Calculations on AuPt<sub>2</sub>Sc<sub>3</sub> (#123) with optB88-vdW yield a density of states within about 0.4 eV of the Fermi energy of 0.692 states/eV per atom.
Calculations on neutral antisite Sb on the Si sublattice (site 2 of 2) in La<sub>5</sub>Si<sub>2</sub>Sb (#69) (32-site supercell) with r²SCAN+SOC (remark: doubtful: the cells may differ in a second way, such as a distortion that only some of them made, so their differences needn't come from the stated change) yield a density of states within about 0.4 eV of the Fermi energy of 1.114 states/eV per atom.
With HISS, we obtain for GaInAg<sub>2</sub>Au<sub>8</sub> (#12) a density of states within about 0.4 eV of the Fermi energy of 0.231 states/eV per atom.
With r2SCAN meta-GGA, we obtain for a substitutional Ge impurity at the Si site in RuV<sub>5</sub>Si<sub>2</sub> (#115) (1 out of 8) a density of states within about 0.4 eV of the Fermi energy of 0.554 states/eV per atom.
Calculations on a neutral Mg-on-Ag antisite (5-fold site) in Ba2MgAg3Sn4 (P-4m2) (30-atom cell) with r²SCAN+SOC yield a density of states within about 0.4 eV of the Fermi energy of 0.400 states/eV per atom.
With HSE06 hybrid DFT, we obtain for a substitutional Zr impurity at the Hf site (site 1 of 3) in TiHf<sub>6</sub>N<sub>7</sub> (#139) (dopant: Zr, 8.33%) a density of states within about 0.4 eV of the Fermi energy of 0.281 states/eV per atom.
Calculations on a substitutional Bi impurity at the Ti site in hexagonal titanium diboride (1 out of 8) with HSE06 hybrid DFT yield a density of states within about 0.4 eV of the Fermi energy of 0.168 states/eV per atom.
Calculations on a substitutional Ta impurity at the Co site in D019 Co<sub>3</sub>Mo (1 out of 18) with rMS-RPBEl yield a density of states within about 0.4 eV of the Fermi energy of 0.806 states/eV per atom, a spin polarization ratio near the Fermi energy of 9.05 % and a largest single-site spin moment (m<sub>max</sub>) of 0.895 μ_B.
With OFR2, we obtain for Nb<sub>5</sub>Ba<sub>2</sub>O<sub>9</sub> (#123) a density of states within about 0.4 eV of the Fermi energy of 0.186 states/eV per atom.
With BEEF-vdW, we obtain for a substitutional In impurity at the Au site (5-fold site) in Au<sub>3</sub>PdLa<sub>2</sub>Ge<sub>4</sub> (#99) (1 out of 12) a density of states within about 0.4 eV of the Fermi energy of 0.399 states/eV per atom.
With DFT (PBEsol), we obtain for Al<sub>7</sub>Ag<sub>2</sub>La<sub>2</sub>Ca (#160) a density of states within about 0.4 eV of the Fermi energy of 0.437 states/eV per atom and a mixing enthalpy with respect to R-3m Ca<sub>3</sub>Ag<sub>2</sub>Al<sub>7</sub> and R-3m La<sub>3</sub>Ag<sub>2</sub>Al<sub>7</sub> of 4.628 meV atom⁻¹.
Calculations on the neutral Cu vacancy in Al<sub>4</sub>CuRu<sub>3</sub> (#47) (32-site supercell) with r²SCAN+SOC yield a density of states within about 0.4 eV of the Fermi energy of 0.327 states/eV per atom.
With SOGGA11, we obtain for Ti<sub>2</sub>ZrN<sub>3</sub> (#164) a density of states within about 0.4 eV of the Fermi energy of 0.388 states/eV per atom.
Calculations on the neutral Mg vacancy (next to 8 Au and 6 Mg) in GaAu<sub>6</sub>Mg<sub>5</sub> (#12) (24-site supercell) with PBEsol+SOC (remark: doubtful) yield a density of states within about 0.4 eV of the Fermi energy of 0.309 states/eV per atom.
With r²SCAN+SOC, we obtain for the neutral Ag vacancy (site 3 of 3) in BiAg<sub>3</sub>Au<sub>4</sub> (#51) (32-site supercell) (remark: doubtful) a density of states within about 0.4 eV of the Fermi energy of 0.281 states/eV per atom.
Calculations on neutral antisite In on the Pd sublattice in InCuPd<sub>2</sub>Sc<sub>4</sub> (#166) (32-site supercell) with optB88-vdW yield a density of states within about 0.4 eV of the Fermi energy of 0.787 states/eV per atom.